rhombohedral LAO (No. 167), pair made of Ca substituting for La and Ca substituting for La by HSE (remark: the host may rearrange around Ca_La–Ca_La(0)) => net spin moment at charge 0 0 μ_B
CuZn(110) on a graphite-type carbon(0001) substrate by r2SCAN+rVV10 (remark: this method failed its lab check) => interface separation energy 0.41 J/m², work of adhesion (capped at twice the metal surface energy) 0.41 J/m²
ZrMnAs (No. 139) by r2SCAN + SOC => μ_orb of Mn (spins ∥ c) 0.014 μ_B, Mn orbital magnetic moment (spin quantization axis along a) 0.029 μ_B
Zr6IrP2 (P-62m) by r²SCAN => electric field gradient V_zz at Ir 38.0 ×10²¹ V/m², Ir-site field-gradient asymmetry parameter 0.00, magnitude of C_Q(Ir) 751 MHz, highest-frequency Ir NQR line 375 MHz
amorphous Co61B25Hf9Fe5 by r²SCAN (remark: a learned potential made the glass; the density missed its lab check) => mean coordination by solid-angle shells 11.845, mean bond length by solid-angle shells 2.439 Å
BaHfSi3O9 (No. 188), Al substituting for Hf, optimal growth conditions for forming the defect by r2SCAN with HSE06 band edges (remark: further charges may be stable) => formation energy in the 0 charge state with the Fermi level at the valence band maximum 1.68 eV, formation energy in the -1 charge state with the Fermi level at the valence band maximum 3.50 eV
ZnInAlO4 (No. 63), In-on-Al antisite, optimal growth conditions for forming the defect by r2SCAN with HSE06 band edges => formation energy in the 0 charge state with the Fermi level at the valence band maximum 0.67 eV
La(SeO3)F (No. 11), electron transport by HSE06 + SOC => peak thermoelectric power factor per relaxation time at 300 K 12 ×10¹⁰ W/(m K² s), peak thermoelectric power factor per relaxation time at 600 K 28 ×10¹⁰ W/(m K² s), peak thermoelectric power factor per relaxation time at 900 K 39 ×10¹⁰ W/(m K² s)
Tb3ONSe2 (C2/m), C on O's site, in the growth that favours it most by r2SCAN with HSE06 band edges (remark: further charges may be stable) => formation energy in the +4 charge state with the Fermi level at the valence band maximum -2.29 eV, formation energy in the +3 charge state with the Fermi level at the valence band maximum -0.63 eV
BiCrTe2 (No. 166) by r2SCAN + SOC => μ_orb of Cr (spins ∥ c) 0.023 μ_B, μ_orb of Te (spins ∥ c) 0.021 μ_B, Bi orbital magnetic moment (spin quantization axis along a) 0.005 μ_B, Te orbital magnetic moment (spin quantization axis along a) 0.016 μ_B
CuMoBr6 (No. 148) by HSE => max abs(m) in Mo atomic spheres 1.68 μ_B, max abs(m) in Cu atomic spheres 0.52 μ_B, max abs(m) in Br atomic spheres 0.12 μ_B
Pb9TiO11 (No. 75) by r2SCAN + SOC => thermopower S (undoped, a direction, 900 K) -928 uV/K, undoped c-axis Seebeck coefficient at 900 K -629 uV/K
Sr2IrAuAl4 (No. 38) by r²SCAN => electric field gradient V_zz at Ir 22.2 ×10²¹ V/m², Ir-site field-gradient asymmetry parameter 0.04, magnitude of C_Q(Ir) 437 MHz, highest-frequency Ir NQR line 219 MHz, electric field gradient V_zz at Au 15.8 ×10²¹ V/m², Au-site field-gradient asymmetry parameter 0.52
Sc2CoZn (No. 63) by r²SCAN => mean spins by Hirshfeld partitioning (Co) 1.33 μB
RbGaCr2O8 (No. 12), Cr-on-Ga antisite, in equilibrium with the host's decomposition products by r2SCAN with HSE06 band edges (remark: further charges may be stable) => defect formation energy at mid-gap 0.03 eV
Rb2ScSi4O10F (I4/m), at 300 K by r²SCAN => κ_L ∥ a (within one 100 nm grain) 1.8 W m⁻¹ K⁻¹, κ_L along b in a single 100 nm grain 1.8 W m⁻¹ K⁻¹, phonon thermal conductivity in the c direction inside one 100 nm grain 2.0 W m⁻¹ K⁻¹
C26H6F4N4S4 (No. 2) by r2SCAN+rVV10 shifted to the HSE06 gap => E_onset (direct absorption, α = 10/μm) 1.05 eV, absorption coefficient at 589 nm from direct transitions 24 per μm
CrN (chromium mononitride) (No. 194) by r2SCAN + SOC => magnetocrystalline anisotropy energy per unit volume -2.07 MJ/m³, magneto-crystalline anisotropy energy E_MCA -0.23 meV per magnetic atom
Fe2Pt2Cu3 (No. 12) by r²SCAN => electric field gradient V_zz at Pt -6.19 ×10²¹ V/m², Pt-site field-gradient asymmetry parameter 0.74
Hf2Rh3Ir3 (No. 47) by r²SCAN => electric field gradient V_zz at Hf -3.05 ×10²¹ V/m², magnitude of C_Q(Hf) 248 MHz, highest-frequency Hf NQR line 47.7 MHz
Os2Si3 (osmium sesquisilicide) (No. 60), N substituting for Si, crystallographic site 8d, x/a = 0.13, y/b = 0.4, z/c = 0.4 by DD-RSH-CAM (remark: further charges may be stable) => (+/0) charge transition level above the VBM 0.43 eV, (+/0) charge transition level below the CBM 0.74 eV, (0/3-) charge transition level above the VBM 0.67 eV, (0/3-) charge transition level below the CBM 0.50 eV
TlAgTiF6 (No. 143) by r2SCAN shifted to the HSE06 gap => zero-frequency electronic refractive index 1.69, electronic dielectric constant 2.86, 589 nm refractive index 1.72, Δn (long-wavelength limit) 0.024, Δn(589 nm) 0.027, V-number 35
Al0.5In0.5P/gallium arsenide, pseudomorphic on AlP0.625Sb0.375(001) by HSE06 + SOC => electron barrier from Al0.5In0.5P into GaAs -0.303 eV; vs experiment: the interface of GaAs with In0.5Al0.5P: conduction band offset 0.31 eV (In0.5Al0.5P's edge is the higher)
Bi10Mo3O24 (No. 5), C substituting for O, 4c site at fractional coordinates (0.18, 0.14, 0.84), growth optimized for forming this defect by r2SCAN with HSE06 band edges (remark: further charges may be stable) => formation energy in the +2 charge state with the Fermi level at the valence band maximum 0.21 eV
Zr4Rh3Ir (No. 139) by r²SCAN => magnitude of C_Q(Ir) 32.0 MHz, highest-frequency Ir NQR line 16.0 MHz
Tl2Ni(SeO3)2 (No. 12) by r2SCAN+U+rVV10 shifted to the HSE06 gap => computed onset–gap separation (E_onset − E_gap) 0.18 eV, E_onset (direct absorption, α = 10/μm) 4.06 eV, absorption coefficient at 589 nm from direct transitions 0.00 per μm, maximum theoretical PV efficiency for a 0.5-micrometer-thick absorber (direct absorption only) 5.1 %
RhSbP (No. 14) by GW (G₀W₀@r2SCAN) => computed smallest valence-to-conduction band separation at the same k-point 0.70 eV, computed band gap with SOC 0.61 eV, computed minimum direct band gap with spin-orbit coupling 0.65 eV
Fe3PtAl4 (No. 47) by r²SCAN => electric field gradient V_zz at Pt 20.9 ×10²¹ V/m², Pt-site field-gradient asymmetry parameter 0.43
Ti3FeAl3Ge2 (No. 189) by r2SCAN + SOC => μ_orb of Fe (spins ∥ c) 0.025 μ_B, Fe orbital magnetic moment (spin quantization axis along a) 0.033 μ_B
Mn4GeSe8 (No. 166) by r2SCAN + SOC => magnetocrystalline anisotropy energy per unit volume -0.054 MJ/m³, magneto-crystalline anisotropy energy E_MCA -0.024 meV per magnetic atom
CrAg3Au12 (No. 123) by r2SCAN + SOC => magnetocrystalline anisotropy energy per unit volume 0.22 MJ/m³, magneto-crystalline anisotropy energy E_MCA 0.39 meV per magnetic atom
Zr(SO4)2 (Pnma), at 300 K by r²SCAN => four-phonon percentage of the total scattering rate of heat-carrying phonons 22, 100 × κ_C/(κ_P + κ_C) 33